Simulation summary

compound; space group; system; theory; remark; result
ordered Ta0.6Nb0.4C; C2/m, no. 12; -; DFT (r2SCAN); -; density of states within about 0.2 eV of the Fermi level 0.319 states/eV per atom
PdInSn2; P-3m1; +1.2% biaxial strain in the (10-10) plane; revPBE; -; "density of states within about 0.2 eV of the Fermi level 0.399 states/eV per atom; mean Fermi velocity 7.557 10⁵ m/s"
WMoGe2Si2; Cm, no. 8; -; LDA (VWN); -; density of states within about 0.2 eV of the Fermi level 0.147 states/eV per atom
CuO; -; sheet, on the lattice of SnO; r2SCAN+D3(BJ); -; density of states within about 0.2 eV of the Fermi level 1.137 states/eV per atom
AlInAs2; P4/mmm; -; PW91; -; "density of states within about 0.2 eV of the Fermi level 0.350 states/eV per atom; mean Fermi velocity 9.455 10⁵ m/s"
Zr3Te4; R-3m, no. 166; -; r2SCAN+rVV10; -; density of states within about 0.2 eV of the Fermi level 0.725 states/eV per atom
Hf2V2Si3Ge; Pm, no. 6; using the Hf2Ti2Si3Ge cell parameters; DFT (PBEsol); -; density of states within about 0.2 eV of the Fermi level 0.722 states/eV per atom
LaPd2; P6/mmm, no. 191; -2% isotropic strain within the (0001) plane; PBEsol+SOC; -; "density of states within about 0.2 eV of the Fermi level 0.688 states/eV per atom; mean Fermi velocity 3.823 10⁵ m/s"
AuBiTe2; P3m1, no. 156; -; MS2; -; "density of states within about 0.2 eV of the Fermi level 0.268 states/eV per atom; mean Fermi velocity 4.157 10⁵ m/s"
barium monogermanide (BaGe); Cmcm, no. 63; using the BaPb cell parameters; DFT-LDA; -; density of states within about 0.2 eV of the Fermi level 0.325 states/eV per atom
HfTiSe2Te2; -; sheet; DFT (r2SCAN); doubtful; density of states within about 0.2 eV of the Fermi level 0.216 states/eV per atom
WReS3Se; P3m1, no. 156; -; DFT-LDA; -; density of states within about 0.2 eV of the Fermi level 0.388 states/eV per atom